r2SCAN on HSE06 geometries run on diamond (C), substitutional silver atom, charge +1, spin 1, about C3v symmetry, nucleus: C with 3 C at 1.48 to 1.51 Å and 1 Ag at 1.89 Å, with the most spin, mean of 3 alike (remark: in a test radical the isotropic part was over 25% off the all-electron value) finished: ¹³C isotropic hyperfine parameter a_iso = 40.4 MHz, ¹³C anisotropic hyperfine parameter b (A∥ = a + 2b) = 25.1 MHz